Computed values

- Σ5 (001) coincidence-site-lattice twist boundary decorated with boron in body-centred cubic tungsten, interstitial, 1.0 solute atoms per nm²: PBEsol+SOC + Landauer transport (remark: the same calculation in r2SCAN missed its lab check on pure metals' clean boundaries; may not be converged) specific resistance added to the clean boundary's -0.3 fΩ m², specific resistance 1.95 fΩ m², mean electron reflection probability 61.4 %, Landauer conductance per area 0.3150 ×10¹⁵ S/m²
- clean Si(001)-(2×1), reaction SiH2Br2(g) → SiH2Br* + Br* (dissociative adsorption; the two halves go to the two atoms of one dimer) at whichever two nearby dimer atoms give the lowest path (bare Si and bare Si), 2.36 nm² cell: transition-state theory on rev-vdW-DF2//r2SCAN+rVV10 (remark: r2SCAN+rVV10 missed its lab check on barriers) log10 of the rate constant of crossing the barrier in s⁻¹ (from the adsorbed state, 800 °C) 11.4, log10 of the rate constant of crossing the barrier in s⁻¹ (from the adsorbed state, 1000 °C) 11.5
- Rh [Fm-3m], Mn-Mn pair (Mn on Rh's site), 108-site supercell, 3.78 Å apart, on lattice sites 3.81 Å apart, sharing 4 host neighbours, parallel moments: RPBE on rescaled r2SCAN geometries (remark: the same calculation in r2SCAN missed its lab check on indium's pairs in Cu and Ag) binding energy (positive if they attract) -0.025 eV
- one O atom on free-standing monolayer h-BN with a six-atom hole (one ring): HSE06-D3(BJ) on r2SCAN+rVV10 geometries (remark: barely checked against measurements) binding energy (at its deepest site, against the free atom, positive if bound) 5.31 eV, energy relative to ½ O2 (at its deepest site) -2.63 eV, energy relative to an adatom on the pristine sheet (at its deepest site) -3.92 eV
- amorphous In-Ga-Zn oxide (In:Ga:Zn = 2:1:1), O atom (bonded to 3 In and 1 Ga; 3.90 Å from the defect) at interstitial H (charge -1; as a hydroxyl; nearest metals Ga at 2.4 Å, In at 2.5 Å, Ga at 2.7 Å, Zn at 2.7 Å and In at 2.7 Å): DFT-r2SCAN (remark: not checked against measurements; a learned potential made the glass; metals trap two of the electrons, and in HSE06 such forms are almost never as stable as charge +1; includes a lasting rearrangement of the glass; without the cell's charged background, about 0.2 eV higher per unit of positive charge; with the core hole its sign may differ) initial-state O 1s binding-energy shift (relative to its element's mean in the defect-free film) 0.72 eV, initial-state O 1s binding-energy shift (relative to the same atom without the defect) -0.36 eV
- the gas-phase dissociative ionization e⁻ + BMe3(OMe2) → BMe2(OMe2)⁺ + CH3 + 2 e⁻: ωB97M-V//ωB97X-D3(BJ) (remark: not checked against measurements) thermochemical threshold energy at 0 K 8.37 eV
- amorphous In-Ga-Zn-O (In:Ga:Zn = 3:2:1), O atom (bonded to 2 Ga and 2 Zn at 1.84 to 2.18 Å), defect-free, quenched sample 7: LAK on r2SCAN geometries (remark: such values missed their lab check; a learned potential made the glass) quadrupole coupling C_Q of ¹⁷O 2.99 MHz
- elementary step Ni(PF3)3* + * → Ni(PF3)2* + PF3* on Al-terminated Ni2Al3(10-11): harmonic transition-state theory on RPBE//rev-vdW-DF2 (remark: no saddle was found on the path) log10 of the forward rate constant in s⁻¹ (200 °C) 11.0, log10 of the forward rate constant in s⁻¹ (300 °C) 11.4, log10 of the forward rate constant in s⁻¹ (400 °C) 11.7
- Nb3Al [Pm-3n, No. 223], suspended (100)-oriented film, 0.46 nm in thickness,, 3 atomic layers, both faces Al/Nb-terminated: DFT-r2SCAN (remark: magnetic here, unlike the bulk, perhaps spuriously) relaxed interlayer spacing (layers 1 and 2 from the top) 1.199 Å, relaxed interlayer spacing (layers 2 and 3 from the top) 1.199 Å
- zinc-blende GaP [F-43m, No. 216], complex of H at an interstitial site and an O dopant on a P site, charge +1, spin 1/2, about Cs symmetry: DFT-HSE06 (remark: this charge is never the stable one) net spin on all the Ga atoms 0.44 electrons, net spin on all the H atoms 0.25 electrons, net spin on all the O atoms 0.07 electrons, net spin on all the P atoms 0.24 electrons
- crystalline GaF3 [R-3c], etch reaction GaF3(s) + en(g) → GaF3(en)(g) (en = ethylenediamine): HSE06-D3(BJ)//r2SCAN+rVV10 (remark: only r2SCAN+rVV10 has a lab check's verdict) overall reaction energy per atom removed 0.52 eV
- wurtzite AlN [P63mc], Be on Al's site next to C on N's site, in its lowest form at each charge: DD-r2SCAN (remark: not checked against measurements) lowest principal value of the elastic dipole (positive if it expands the crystal) (charge -1, Fermi level at the valence band top) -5.8 eV, middle principal value of the elastic dipole (positive if it expands the crystal) (charge -1, Fermi level at the valence band top) 5.3 eV, highest principal value of the elastic dipole (positive if it expands the crystal) (charge -1, Fermi level at the valence band top) 5.3 eV